{"compound": "deprotonation of [Pt(SO4)(H2O)3] to [Pt(SO4)(OH)(H2O)2]⁻ and H⁺ in aqueous solution", "system": "ligand, in any protonation state: sulfate", "method": "LC-ωPBE-D3(BJ)/SMD//B3LYP-D4 with no outer waters and a literature proton hydration energy", "remark": "the same calculation in ωB97M-V/SMD missed its lab check; the method's mean absolute error on like measurements is 4.1 log units", "pKa at 25 °C": 4.2}
{"compound": "aqueous-phase reaction Pb(C6H6O7)(H2O)5 → Pb(C6H5O7)(H2O)2⁻ + 3 H2O + H⁺", "system": "ligand, in any protonation state: citrate", "method": "ωB97M-V/C-PCM//B3LYP-D4 with no outer waters and a literature proton hydration energy", "remark": "the same calculation in ωB97M-V/SMD missed its lab check", "pKa at 25 °C": 1.0}